Calculated properties

Compound & Symmetry & Functional & Excess of the least direct gap over the band gap by DD-r2SCANH [eV] \\
\hline
ZnInAlTe$_{4}$ (zinc indium aluminum telluride) & I-4, no. 82 & DD-r²SCANH with spin-orbit coupling & 0.30 \\
PbZrF$_{6}$ (lead zirconium fluoride) & Cmme, no. 67 & DD-r²SCANH with spin-orbit coupling & 0.11 \\
RbBi2F7 & C2 & DD-r²SCANH with spin-orbit coupling & 0.14 \\
RaLiSF & P4/nmm, no. 129 & DD-r²SCANH with spin-orbit coupling & 0.00 \\
M-type LuTaO4 & C2/c & DD-r²SCANH with spin-orbit coupling & 0.15 \\
SrLi$_{6}$ON$_{2}$ & R3m, no. 160 & DD-r²SCANH with spin-orbit coupling & 0.71 \\
ilmenite-type MgGeO$_{3}$ & R-3, no. 148 & DD-r²SCANH with spin-orbit coupling & 0.12 \\
NaLi$_{2}$GaP$_{2}$ (sodium lithium gallium phosphide) & P-4m2, no. 115 & DD-r²SCANH with spin-orbit coupling & 0.00 \\
SnCsBrCl$_{2}$ & P4/mmm, no. 123 & DD-r²SCANH with spin-orbit coupling & 0.00 \\
LiOH & Ama2, no. 40 & DD-r²SCANH & 0.00 \\
Li$_{2}$SnBr$_{6}$ (lithium tin bromide) & R-3, no. 148 & DD-r²SCANH with spin-orbit coupling & 0.00 \\
BiOI & R-3m, no. 166 & DD-r²SCANH with spin-orbit coupling & 0.24 \\
Au2IBr & P-421m & DD-r²SCANH with spin-orbit coupling & 0.11 \\
ZnRbP$_{3}$O$_{9}$ & R3, no. 146 & DD-r²SCANH with spin-orbit coupling & 0.33 \\
AlI$_{3}$O$_{9}$ & P6$_{3}$, no. 173 & DD-r²SCANH with spin-orbit coupling & 0.11 \\
Hg$_{2}$InGa$_{3}$Te$_{8}$ (mercury indium gallium telluride) & P-4, no. 81 & DD-r²SCANH with spin-orbit coupling & 0.00 \\
CuBa$_{2}$O$_{2}$Cl & R-3m, no. 166 & DD-r²SCANH with spin-orbit coupling & 0.00 \\
BiGaO$_{3}$ (bismuth gallium oxide) & Cm, no. 8 & DD-r²SCANH with spin-orbit coupling & 0.74 \\
CsCl-type CsBr & - & DD-r²SCANH with spin-orbit coupling & 0.00 \\
H$_{6}$O$_{2}$LiAl$_{3}$F$_{12}$ & R-3m, no. 166 & DD-r²SCANH & 0.15 \\
Be4OF6 & P63mc & DD-r²SCANH & 0.00 \\
Na$_{2}$B$_{4}$O$_{10}$C$_{2}$ & P1, no. 1 & DD-r²SCANH & 0.00 \\
β-BeO & - & DD-r²SCANH & 0.04 \\
Rb-Ca-Bi compound RbCaBi & P4/nmm, no. 129 & DD-r²SCANH with spin-orbit coupling & 0.05 \\